BaCdIn3 in I-4m2 by r2SCAN, for the best-conducting or the mean polarisation (remark: above a zero of ε1 at 1.15 eV that is too damped to count) → energy of the lowest plasmon for the best-conducting or the mean polarisation 10.18 eV
BiSb in Fm-3m, wavelength: 532, thickness: 10 by PBEsol, for the best-conducting or the mean polarisation → energy of the lowest plasmon for the best-conducting or the mean polarisation 4.81 eV
LuSi2 in P6/mmm by r2SCAN, for the best-conducting or the mean polarisation → energy of the lowest plasmon for the best-conducting or the mean polarisation 16.90 eV
Lu3Pd2PtPb3 in P-62m by r2SCAN, for the best-conducting or the mean polarisation → energy of the lowest plasmon for the best-conducting or the mean polarisation 13.53 eV
BaCaPt in Pnma, wavelength: 633, thickness: 10 by r2SCAN, for the best-conducting or the mean polarisation → energy of the lowest plasmon for the best-conducting or the mean polarisation 2.68 eV
Cu3MgS8 in C2/m by r2SCAN, for the best-conducting or the mean polarisation → energy of the lowest plasmon for the best-conducting or the mean polarisation 1.85 eV
Na2SbBr4 in I4/mmm by r2SCAN+rVV10, for the best-conducting or the mean polarisation → energy of the lowest plasmon for the best-conducting or the mean polarisation 2.52 eV
Rh3Se8 in R-3 by r2SCAN, for the best-conducting or the mean polarisation → energy of the lowest plasmon for the best-conducting or the mean polarisation 21.64 eV
YIrP in Pnma by r2SCAN, for the best-conducting or the mean polarisation (remark: above a zero of ε1 at 0.71 eV that is too damped to count) → energy of the lowest plasmon for the best-conducting or the mean polarisation 18.85 eV
Sr2PtAgP2 in Pmma by r2SCAN+rVV10, for the best-conducting or the mean polarisation → energy of the lowest plasmon for the best-conducting or the mean polarisation 13.61 eV
Mg5CdAs in P4/mmm by r2SCAN+rVV10, for the best-conducting or the mean polarisation → energy of the lowest plasmon for the best-conducting or the mean polarisation 12.17 eV
PdAsS in P213, wavelength: 633, thickness: 10 by PBEsol, for the best-conducting or the mean polarisation → energy of the lowest plasmon for the best-conducting or the mean polarisation 20.27 eV
Y4HgTe3 in Pm-3m by r2SCAN+rVV10, for the best-conducting or the mean polarisation → energy of the lowest plasmon for the best-conducting or the mean polarisation 15.59 eV
Ca2Tl3In in P-3m1 by r2SCAN, for the best-conducting or the mean polarisation → energy of the lowest plasmon for the best-conducting or the mean polarisation 10.43 eV
Ca2Pd2Ge in Fdd2 by r2SCAN, for the best-conducting or the mean polarisation (remark: above a zero of ε1 at 0.16 eV that is too damped to count) → energy of the lowest plasmon for the best-conducting or the mean polarisation 10.81 eV
YPd2Tl in Fm-3m by r2SCAN, for the best-conducting or the mean polarisation (remark: above a zero of ε1 at 2.44 eV that is too damped to count) → energy of the lowest plasmon for the best-conducting or the mean polarisation 10.84 eV